Calculated properties

Al1 Ge1 Ta1 (Cmcm, no. 63) by PET-OMat-S (machine-learned potential) (remark: without LO-TO splitting) -> maximum zone-center phonon frequency (no LO-TO splitting) 382 1/cm